Computed values

According to PBE, rhombohedral ordered Na₀.₅Li₀.₅NbO₃ in #146 (remark: doubtful: it includes the strain energy of another functional's geometry) has a mixing enthalpy with respect to R3c LiNbO₃ and R3c NaNbO₃ of 15.71 meV per atom.